Calculated properties

monoclinic Ti2VO4 [C2/m], temperature: 300 by Boltzmann equation in r2SCAN+U (remark: without scattering by spins) → average lattice thermal conductivity at 300 K from the Boltzmann transport equation with r2SCAN+U 18.97 W/m·K, r2SCAN+U phonon thermal conductivity at 300 K in the direction of poorest heat conduction 13.92 W/m·K, lattice thermal conductivity anisotropy κ_max/κ_min at 300 K (r2SCAN+U) 1.59
orthorhombic Y2RhGe [Amm2] by r2SCAN → bulk modulus K 91 GPa
orthorhombic NiRh6Ga5 [Immm] by r2SCAN → magnetic moment 0.0 μB per atom
lepidocrocite (iron oxyhydroxide) [Cmc2_1] by r2SCAN+U → crystal density 3.95 g/cc, formation energy with respect to competing phases 25 meV per atom [expt.: density = 3.961 g/cm³ (lepidocrocite, X-ray)]
monoclinic LiV(HAsO4)(AsO4) [Pc] by r2SCAN+U → computed lowest direct bandgap 1.33 eV
NaYMnWO6 [P21] by r2SCAN+U → lowest zone-center optical phonon frequency 88 cm⁻¹
Ba2Nd3Te6 [C2/m] by r2SCAN → ħω_p (r²SCAN) 2.32 eV, r2SCAN resistivity of a square wire of width 8 nm at 300 K 100.8 uOhm cm, ρph(77 K) from Ziman's formula with r2SCAN 10.79 uOhm cm, Drude mean free time of electrons at 300 K from the r2SCAN functional 17.5 fs, r2SCAN phonon-limited TCR at 300 K 0.344 % per K, ratio of the largest to the smallest principal resistivity calculated with r2SCAN 1.28
hexagonal CaNi2Zn3 [P6/mmm], (10-10) slab, spin polarisation off by r2SCAN → γ_surf 1.3 J m⁻²